crystal, space group, system, theory, result
Ga4SiO8, C2/m, +3% biaxial strain in the (001) plane, rev-vdW-DF2, calculated band gap 2.29 eV
InSbO3, R3m, -, HSE, volume 15.9 Å³/atom